formula, space group, system, functional, remark, result
Mg₂ZrIr₃, "P2/m, No. 10", "Ti-for-Zr substitution, 1-in-8 replacement", r²SCAN+SOC, -, average DOS within approximately ±0.4 eV of the Fermi level 0.310 states/eV per atom
NdRu₂CP, "Cmcm, No. 63", -, DFT-r2SCAN, -, average DOS within approximately ±0.4 eV of the Fermi level 0.483 states/eV per atom; spin polarization near the Fermi level 20.35 %; largest atomic spin magnetic moment 2.752 μ_B
Sr₆AuN, "C2/m, No. 12", "S-for-N substitution, 1-in-4 replacement", DFT-r2SCAN, -, average DOS within approximately ±0.4 eV of the Fermi level 0.747 states/eV per atom
Au₃Ag₂In, "P6̄m2, No. 187", "neutral In-on-Ag antisite, 24-atom simulation cell", DFT-r2SCAN, -, average DOS within approximately ±0.4 eV of the Fermi level 0.271 states/eV per atom
LaCo₄B₄, "P4₂/n, No. 86", "Lu-for-La substitution, 1-in-4 replacement", DFT-r2SCAN, -, average DOS within approximately ±0.4 eV of the Fermi level 0.489 states/eV per atom
MoRu2Ni, P4/mmm, "Pd substituting for Ni, 1 in 8", GAM, -, average DOS within approximately ±0.4 eV of the Fermi level 0.911 states/eV per atom
ZrPtGe, "Pnma, No. 62", -, WC, "doubtful: the average over energy may be far from the value at the Fermi level itself, and can even change the other way", average DOS within approximately ±0.4 eV of the Fermi level 0.298 states/eV per atom
Ir₃Rh₃TiAl, "Fmmm, No. 69", -, DFT-r2SCAN, -, average DOS within approximately ±0.4 eV of the Fermi level 0.765 states/eV per atom; excess enthalpy over a mechanical mixture of Pmmm Ir₃Rh₃Al₂ and Pmmm Ir₃Rh₃Ti₂ -12.51 meV per atom
Pd₁₄SnSb, "P4/mmm, No. 123", -, r²SCAN+rVV10, -, average DOS within approximately ±0.4 eV of the Fermi level 0.964 states/eV per atom
delta-WC, -, "Ti-for-W substitution, 1-in-18 replacement", DFT-r2SCAN, -, average DOS within approximately ±0.4 eV of the Fermi level 0.239 states/eV per atom
Hf₇TiC₆N₂, "Cm, No. 8", "neutral C-on-N antisite (site 2 of 2), 32-atom simulation cell", WC, -, average DOS within approximately ±0.4 eV of the Fermi level 0.151 states/eV per atom
BaIr₂GaSn, "P4/nmm, No. 129", "neutral Ir-on-Sn antisite, 30-atom simulation cell", HISS, -, average DOS within approximately ±0.4 eV of the Fermi level 0.361 states/eV per atom
HfZn3Ga3, R-3m, "Ni substituting for Zn, 16.7% Ni", r²SCAN+SOC, -, average DOS within approximately ±0.4 eV of the Fermi level 0.429 states/eV per atom
PdCuF₆, "R3̄, No. 148", -, BEEF-vdW, -, average DOS within approximately ±0.4 eV of the Fermi level 0.329 states/eV per atom; spin polarization near the Fermi level -93.86 %; largest atomic spin magnetic moment 0.745 μ_B
TaWSe₄, "Pmma, No. 51", -, r²SCAN+rVV10, -, average DOS within approximately ±0.4 eV of the Fermi level 0.433 states/eV per atom
Ba₃RuFe₂O₉, "P3̄m1, No. 164", -, DFT-HSE06, -, average DOS within approximately ±0.4 eV of the Fermi level 0.086 states/eV per atom; spin polarization near the Fermi level 99.26 %; largest atomic spin magnetic moment 3.945 μ_B
TiMo₂NbSe₈, "Pmm2, No. 25", -, DFT-PBEsol, -, average DOS within approximately ±0.4 eV of the Fermi level 0.601 states/eV per atom
VMo₄GeSi₂, "C2/c, No. 15", "Zn-for-Ge substitution, 1-in-4 replacement", DFT (LDA), -, average DOS within approximately ±0.4 eV of the Fermi level 0.611 states/eV per atom
Mg₁₄NiSn, "Amm2, No. 38", "neutral native Sn interstitial, 32-atom simulation cell", DFT-PBEsol, -, average DOS within approximately ±0.4 eV of the Fermi level 0.407 states/eV per atom
GaAlNAs, "P222₁, No. 17", -, DFT-HSE06, -, average DOS within approximately ±0.4 eV of the Fermi level 0.115 states/eV per atom
In2AlAs3, P-3m1, -, DFT (LDA), doubtful, average DOS within approximately ±0.4 eV of the Fermi level 0.458 states/eV per atom
RhPdIn₂, "P4/mmm, No. 123", "Cd-for-In substitution, 1-in-16 replacement", DFT-r2SCAN, -, average DOS within approximately ±0.4 eV of the Fermi level 0.394 states/eV per atom
CaCoMnGe₂, "I4̄m2, No. 119", -, optPBE-vdW, -, average DOS within approximately ±0.4 eV of the Fermi level 0.637 states/eV per atom; spin polarization near the Fermi level -10.90 %; largest atomic spin magnetic moment 2.708 μ_B
PtIn5, P21/m, "(100) surface, 12.5 Å film", r²SCAN+SOC, -, average DOS within approximately ±0.4 eV of the Fermi level 0.393 states/eV per atom